hexagonal Be5Zr (space group P6/mmm, No. 191)
functional: HSE
density of states within about 0.2 eV of the Fermi level: 0.174 states/eV per atom

L12-ordered CoPt3
functional: vdW-DF
density of states within about 0.2 eV of the Fermi level: 1.519 states/eV per atom
mean Fermi velocity: 2.684 10⁵ m/s
spin polarisation near the Fermi level: -49.41 %
largest spin moment on one atom: 2.030 μB
observed: ordered moment 1.64 μB (Cu3Au type, for Co, atomically ordered)

Cr3Si (space group Pm-3n), -3.6% biaxial strain in the (001) plane
functional: revTPSS
density of states within about 0.2 eV of the Fermi level: 0.618 states/eV per atom
energy relative to the unstrained cell: 59.54 meV/atom
mean in-plane stress, positive in tension: -25.33 GPa

rhombohedral TlSiP (space group R3m, No. 160), using the AlSiP cell parameters
functional: GGA-PBEsol
density of states within about 0.2 eV of the Fermi level: 0.072 states/eV per atom